Calculated properties

compound  space group  method  remark  ΔHf [eV per atom]
Zn5Ag  No. 65  RPA@r2SCAN  -  0.00
Sn4Pd7NiHf4  No. 215  r2SCAN+rVV10  -  -0.70
ScTlCs2Cl6  No. 123  PBEsol  -  -1.77
Al2Ag2Y  No. 139  PBEsol+SOC  -  -0.33
Ga3Nb4  No. 139  PET-OMat-S (machine-learned potential)  -  -0.16
PbAl2MgO6  No. 146  HSE06  -  -2.36
VCuAl  P4/nmm  WC  doubtful: it includes the strain energy of another functional's geometry  -0.20
PtCu3Al6  P3m1  r2SCAN  -  -0.43
Y6ScInN8  C2/m  optB88-vdW  doubtful: it includes the strain energy of another functional's geometry  -1.97
RuTi3  No. 223  PET-MAD-S 1.6 (machine-learned potential)  -  -0.32
Ga4Al3PAs6  R3m  SevenNet-0 (machine-learned potential)  -  -0.43
Cd3Zn3SSe5  No. 156  PBEsol  -  -0.59